First-principles data

Q: What does r²SCAN+U give for Fe4DyBaO7 [P1, no. 1]?
A: The valence band effective density of states Nv at 300 K is 8.6e+19 cm⁻³, the spacing between the uppermost valence band and the next one of like spin is 0.25 eV and the energy separation between the spin-up and spin-down valence-band maxima is 0.22 eV.

Task: estimate the r2SCAN meta-GGA result for GaAuPd [P-62m, no. 189].
Answer: maximum ρλ over the transport axes 17.6 ×10⁻¹⁶ Ω m²

Task: estimate the r²SCAN+rVV10 result for TlK2GeBr5 [Cmc2_1, no. 36].
Answer: K 3p orbital occupancy per atom 6.0, occupied K 3p band centre relative to the VBM -13.59 eV, Tl 6s orbital occupancy per atom 1.9, occupied Tl 6s band centre relative to the VBM -4.52 eV, Tl 6p orbital occupancy per atom 0.9 and Ge 4s orbital occupancy per atom 1.9

Q: What does r2SCAN meta-GGA give for MgAu5Sb [P4/mmm]?
A: The mean atomic volume is 20 A^3/atom.